At the collision-limit rate theory on r2SCAN-D4//ωB97X-D3(BJ) level, the SiH(CH2)(CH3)2 + HBr abstraction channel of the gas-phase Br + SiH(CH3)3 reaction (remark: no saddle was found, and the real rate may be far lower; a second search found a slower path, over a saddle) shows an upper bound on log10(k_∞/cm³ molecule⁻¹ s⁻¹) at 100 °C of -12.9, an upper bound on log10(k_∞/cm³ molecule⁻¹ s⁻¹) at 200 °C of -11.7, an upper bound on log10(k_∞/cm³ molecule⁻¹ s⁻¹) at 300 °C of -10.8 and an upper bound on log10(k_∞/cm³ molecule⁻¹ s⁻¹) at 400 °C of -10.3.
At the r2SCAN+rVV10 level, a surface O atom (bonded to H and Hf, and to Ti of the adsorbate; accepting an H bond from O; 1.7 Å below the adsorbate-free surface's top heavy atom) beside the adsorbed product of the step O-H* + Ti(OiPr)4 → O-Ti(OiPr)3* + iPrOH on amorphous HfO2 bearing 6.7 OH groups per square nanometer (adsorption density 0.84 nm⁻²) (remark: one small patch, and a learned potential made the glass; the product may have lower forms) shows an internuclear distance of the oxygen-hydrogen bond of 0.97 Å, an internuclear distance of the oxygen-hafnium bond of 2.21 Å, an oxygen–titanium bond distance to the adsorbate of 2.10 Å and a H···A distance as acceptor A in O–H···A of 1.94 Å.
According to rev-vdW-DF2, the band of the O-H stretch of hydrogen-bonded OH bonded to Hf and Si (mixed with the O-H stretch of hydrogen-bonded OH bonded to Si; one mode per cell) at the reacting site after the step O-HfI3* + H2O → O-HfI2(OH)* + HI (earlier: HfI4 binds at O-H and loses I as HI) on α-cristobalite SiO2(101) with 4.9 single silanols per nm² (1.6 nm² cell) (remark: the product may have lower forms) has an average length of the stretching bonds of 0.994 Å.
At the G0W0@ωB97X-D3(BJ)//ωB97X-D3(BJ) level, gaseous TaCl5(NMe3) (name: pentachloro(trimethylamine)tantalum) (remark: not checked against measurements) shows a binding energy of occupied level 7, counted from the highest, with levels of like energy grouped of 12.5 eV, a binding energy of occupied level 8, counted from the highest, with levels of like energy grouped of 13.0 eV, a binding energy of occupied level 9, counted from the highest, with levels of like energy grouped of 13.4 eV, a binding energy of occupied level 10, counted from the highest, with levels of like energy grouped of 13.8 eV, a binding energy of occupied level 11, counted from the highest, with levels of like energy grouped of 13.9 eV and a binding energy of occupied level 12, counted from the highest, with levels of like energy grouped of 14.2 eV.
At the RPBE//rev-vdW-DF2 level, SiH4 on Co/Si-terminated CoSi(100) in the presence of preadsorbed silicon (13.7 × 10¹⁴ atoms/cm²) (1.17 nm² surface supercell) (remark: the same calculation in rev-vdW-DF2 missed its lab check on clean surfaces; it may split as it lands; it binds differently on the clean surface) shows a coverage-induced change in adsorption energy from the clean surface (positive if weaker) of 0.65 eV.
According to PBEsol, Cd-substituted perovskite BaTiO3 (1 Cd on Ba sites per 8 formula units) (stress-free, space group Amm2, pseudocubic axes a ≤ b ≤ c) (remark: the same calculation in r2SCAN+rVV10 missed its lab check; functionals give different space groups; the cell is polar, so this may be a frozen ferroelectric's response) has an a-axis soft-mode frequency of 30 cm^-1, a frequency of the soft mode polarized along b of 45 cm^-1, a soft phonon frequency for polarization along c of 45 cm^-1, a proportion of the ionic dielectric response along a arising from the soft phonon of 0.97, a Δε_soft/ε_ion along b of 0.23 and a relative contribution of the soft mode to the lattice dielectric constant along c of 0.23.
At the rev-vdW-DF2//r2SCAN+rVV10 level, the etch reaction SrF2(s) + 2 CH3COOH(g) → Sr(CH3COO)2(g) + 2 HF(g) of periodic bulk crystal of SrF2 (space group Fm-3m) (remark: only r2SCAN+rVV10 has a lab check's verdict) shows an energy of the overall reaction per atom removed of 3.59 eV.
According to PBEsol, substitutional Ag on the Si site at the Si-terminated CoSi2(111)/β-Si3N4(0001) coincidence interface (Γ = 1/0.49 atoms/nm², 4:1 interface supercell, twisted by 0°, Si3N4 lattice strained -1.2% and -1.2%) (remark: the same calculation in r2SCAN missed its lab check; an idealized interface, with no sites tried inside the Si3N4; depends on the coverage, as the cell is narrow; the fracture surfaces are metastable) has a Rice-Wang embrittlement energy per solute atom, signed negative for embrittlers and positive for cohesion enhancers, solute ending up on the CoSi2 fracture surface of -0.56 eV.
At the HSE06 level, the Y_Al-Y_Al associate in sapphire (aluminum(III) oxide) (charge +1, spin 1/2, about C1 symmetry, nucleus: Al with 6 O at 1.80 to 2.01 Å, 1.97 Å from the atom with the most spin) shows an e²qQ/h of ²⁷Al of 4.11 MHz, an asymmetry parameter η of 0.68, a spin-up minus spin-down electron count in the atom's Voronoi cell of -0.008 electrons, a net s-electron spin within the atom's projector augmented-wave sphere of -0.002 electrons, a p-projected spin magnetization within the atom's PAW sphere of -0.003 electrons and a d-projected spin magnetization within the atom's PAW sphere of -0.002 electrons.
According to harmonic transition-state theory on rev-vdW-DF2, the reaction AlI3* → AlI2* + I* on Al/Rh-terminated RhAl(110) precovered with 15.8 Al per nm² (1.01 nm² cell) (remark: this method missed its lab check on clean surfaces' barriers; the surface itself rearranges; may be too fast, as any rise to the separated fragments isn't counted) has a base-10 logarithm of the forward reaction rate constant in s⁻¹ at 200 °C of 10.7, a base-10 logarithm of the forward reaction rate constant in s⁻¹ at 300 °C of 11.0, a base-10 logarithm of the forward reaction rate constant in s⁻¹ at 400 °C of 11.2 and a log10 of the reactive sticking probability at 300 °C of 0.0.
According to LDA, perovskite BaTiO3 with 1 In for Ti and 1 F for O in 8 formula units (lowest arrangement found, stress-free, space group P1, pseudocubic axes a ≤ b ≤ c, single domain at 0 K and fixed strain) (remark: the same calculation in r2SCAN+rVV10 missed its lab check; the cell is polar, so this may be a frozen ferroelectric's response) has a mean static relative permittivity of 52.9, a static dielectric constant along a of 74.2, a static dielectric tensor component ε_bb of 43.0 and a static permittivity ε_c of 41.6.
At the PBEsol on HSE06 geometries level, Pd on Ga's site in beta-Ga2O3 (space group C2/m) (charge -1, spin 1, on the Ga site with 6 O at a mean 2.00 Å, about Cs symmetry, nucleus: Ga with 4 O at 1.84 Å, 3.29 Å from the atom with the most spin) (remark: the isotropic part lacks core polarization) shows a ⁶⁹Ga isotropic hyperfine coupling of -6.08 MHz and a b(⁶⁹Ga) (axial hf term, A∥ = a + 2b) of -0.41 MHz.
According to HISS, a Si dangling bond with three N back-bonds plus an added H atom near the interface between Si3N4 and the polar faces of Al0.25Ga0.75N (a-Si3N4/Al0.25Ga0.75N(000-1) N-face, interface 2, 5.1 Å into the a-Si3N4) (remark: one site in one model; shallow levels aren't counted; a lower structure may be missing; a form with H as a separate proton is probably lower) has a thermodynamically stable charge state for all Fermi levels in the Al0.25Ga0.75N gap of 0.00 e.
According to r2SCAN ΔSCF on r2SCAN+rVV10 geometries, a C atom (bonded to 2 H, C and Ga; one of 3 alike) of intact adsorbed GaEt3 on Si(100)(2×1) with 0.5 ML NH2 and 0.5 ML H paired on each dimer, with NH2 confined to one side of the row (adsorption density 0.85 nm⁻²) (remark: not checked against measurements) has a CLS of C 1s relative to C bonded to 2 H, C and Ga in triethylgallium vapour of -2.06 eV, an initial-state contribution to the C 1s core-level shift relative to C bonded to 2 H, C and Ga in gas-phase GaEt3 of -0.80 eV and a final-state (screening) part of the C 1s shift (relative to C bonded to 2 H, C and Ga in gaseous GaEt3) of -1.26 eV.
According to a mean-field microkinetic model on RPBE//rev-vdW-DF2 (worse than guessing on published processes), thermal ALD of Mo on Mo(111) using MoOCl4 and Al(CH3)3 (doses: 10 Pa for 2 s then 100 Pa for 10 s, with 5 s purges) (remark: this model missed its lab check; a real surface may go on oxidising; saturation is unsure, as dense layers rebuild the surface; etching, with solid C favoured; that may be false, as this functional puts deposition too far uphill; etching may be this functional's error) has a net number of Mo atoms deposited per unit area per cycle at 400 °C of -55 atoms/nm².
According to B2GP-PLYP-D3(BJ)//ωB97X-D3(BJ), the gas-phase dissociation CoCp(PF3) → CoCp + PF3 (remark: not checked against measurements) has a bond dissociation energy D_0 of 2.02 eV.
At the HSE06 level, the O_i-Si_Zr associate in monoclinic zirconium(IV) oxide (space group P2_1/c, No. 14) (charge -1, spin 1/2, about C1 symmetry, nucleus: Zr with 7 O at 2.08 to 2.21 Å, 3.28 Å from the atom with the most spin) (remark: this charge is never the stable one; the isotropic part lacks core polarization) shows a ⁹¹Zr anisotropic hyperfine coupling constant b (A∥ = a + 2b) of -0.73 MHz.
At the CCSD(T)//ωB97X-D3(BJ) level, the gas-phase proton-transfer reaction Zr(OH)2Cl2 + H2O → Zr(OH)3Cl + HCl (remark: the same calculation in ωB97M-V missed its lab check on transition metals' reaction enthalpies) shows a ΔH_r(T = 298 K) of 28.8 kJ mol⁻¹.
At the r2SCAN+rVV10 level, the band of the symmetric W-O stretch of O bonded to Ga and W (mixed with the Ga-O stretch of O bonded to Ga and W; one mode per cell) at the reacting site after the step O-H* + O-WF5* → (O)2WF4* + HF (earlier: WF6 binds at O-H and loses F as HF) on amorphous InGaZnO4 slab bearing 6.9 OH per square nanometer of surface (1.2 nm² supercell) (remark: one small patch, and a learned potential made the glass; the product may have lower forms) shows an average length of the stretching bonds of 1.817 Å, a bond-parallel Cartesian force constant k_∥ between the two bonded atoms of 26.7 eV/Å² and a proportion of the band due to the named motion of 57 %.
At the HSE06 level, Ta_Al in wurtzite aluminium nitride (charge 0, spin 1, about C3v symmetry, nucleus: N with 3 Al at 1.87 to 1.88 Å and 1 Ta at 2.21 Å, 2.21 Å from the atom with the most spin) shows a nitrogen-14 hyperfine interaction tensor eigenvalue closest to zero of -2.09 MHz, a principal component of A(¹⁴N) with the second-largest magnitude of -2.09 MHz, a ¹⁴N hyperfine A-tensor eigenvalue with the largest absolute value of -4.69 MHz and a part of the ¹⁴N hyperfine constant a_iso due to core-electron spin polarization of -0.41 MHz.
At the r2SCAN level, F_O in amorphous In-Ga oxide (In:Ga = 1:5) (on a threefold-coordinated O site with Ga (1.87, 1.89 Å) and In (2.13 Å) neighbors in the pristine host) (remark: a learned potential made the glass; not checked against measurements; one site in one model) shows a Fermi level, counted upwards from the conduction band minimum, at which the ion takes two electrons and parts into a neutral O vacancy and a distant ion (charge +1) of 0.61 eV.
At the r2SCAN level, Ca_Zr in ZrSi2 (zirconium disilicide) (space group Cmcm, No. 63) (rich limits from the elemental reference phases or the onset of spontaneous vacancy formation, neglecting secondary compound phases) (remark: not checked against measurements) shows a heat of solution of bulk calcium at the Zr-rich limit of 1.33 eV and a heat of solution of bulk calcium at the Si-rich limit of -0.26 eV.
At the level of a mean-field microkinetic model on r2SCAN+rVV10//rev-vdW-DF2 (worse than guessing on published processes), thermal ALD of Pt on Pt(111) from Pt(MeCp)(CH3)3, then O2, then NH3 (doses: 10 Pa for 2 s then 100 Pa for 10 s then 100 Pa for 10 s, with 5 s purges) (remark: this model missed its lab check; the model has no sink for the precursor's carbon, so any that stays limits growth) shows a minimum temperature of the ALD window, scanned from 50 to 400 °C of 300 °C.
According to LDA, monoclinic P21/c HfO2 co-doped with Mg (6.25%) and W (6.25%) on the cation sublattice (zero stress, one Hf28Mg2W2O64 special quasirandom structure (SQS)) has an average low-frequency dielectric constant at constant strain of 18.5, a smallest principal component of the clamped static dielectric tensor of 15.0, an ε_2^S (static, ε_1^S ≤ ε_2^S ≤ ε_3^S, principal values) of 19.3 and a largest principal static ε_r at constant strain of 21.0.